First-principles data

Formula, Symmetry, System, Method, Remark, Average outward relaxation of the first-neighbor shell around the defect [Å], max. displacement of host atoms [Å]
tetragonal AuAg15In4, P4/mmm, "neutral Au-on-In antisite (Au_In) (site 1 of 2), 40-site supercell", DFT-r2SCAN, -, -0.021, 0.044
tetragonal La2Pd4NiSb3, P-4m2, "neutral La vacancy defect (v_La), 30-site supercell", DFT-r2SCAN, -, 0.010, 0.516
Hf2ZrW3C6, C2/m, "neutral W vacancy (site 2 of 2), 24-atom cell", DFT-r2SCAN, -, 0.061, 0.222
orthorhombic Ca5Ag2Al, Fmmm, "neutral Al vacancy defect (v_Al), 32-site supercell", DFT-r2SCAN, -, 0.067, 0.188
2H-CrS2, -, "neutral Cr vacancy defect (v_Cr), 24-site supercell", r²SCAN+rVV10, doubtful, 0.096, 0.638
trigonal VSnS3Te, P3m1, "neutral S vacancy defect (Va_S) (site 1 of 3), 24-site supercell", r²SCAN+D3(BJ), "doubtful: the cell, or its vacuum, may be too small for this result", 0.479, 0.479
Zr8Al2C3N3, P-3m1, "neutral Al vacancy, 48-atom cell", DFT-r2SCAN, -, -0.012, 0.076
rhombohedral Sc2Pd3Sn2, R3m, "neutral Sc vacancy defect (v_Sc) (11-fold site), 28-site supercell", DFT-r2SCAN, -, -0.017, 0.130
tetragonal LaNb2Al4, I4/mmm, "neutral Nb vacancy defect (v_Nb), 28-site supercell", DFT-r2SCAN, -, 0.106, 0.254
monoclinic MgCd3Hg3Te7, Cm, "neutral Te-on-Hg antisite (Te_Hg) (site 3 of 3), 42-site supercell", DFT-PBEsol, -, 0.182, 0.328
Sr2CuO2At, R-3m, "neutral At vacancy, 42-atom cell", DFT-r2SCAN, -, -0.022, 0.051
Hf8C3N3, P-1, "neutral Hf vacancy (site 2 of 5), 28-atom cell", DFT-r2SCAN, -, 0.101, 0.142